Computed values

Formula, Symmetry, System, Theory, Remark, Result
α-cristobalite SiO2(101) with 4.9 single silanols per nm², -, "N atom (in C2CoNO3; bonded to O and Co) of the adsorbed product of the step Co(CO)3(NO) → Co(CO)2(NO)* + CO, coverage 0.61 per nm²", r2SCAN+rVV10, the product may have lower forms, N-O bond distance 1.18 angstrom; N-Co bond distance 1.62 angstrom; vertical distance above the highest heavy atom of the adsorbate-free surface 1.4 angstrom
ordered Hf0.5Zr0.5O2, "Pc, no. 7", "N_O-Al_Hf pair, polar orthorhombic phase, Hf and Zr in alternate (001) planes, charge +1, at a 3-fold site of O, C1 symmetry", PBEsol at r2SCAN's lattice, -, "N–O bond length at the defect 1.404 angstrom; interatomic distance d_Al–O from the defect Al, averaged over 2 adjacent O atoms 1.848 angstrom"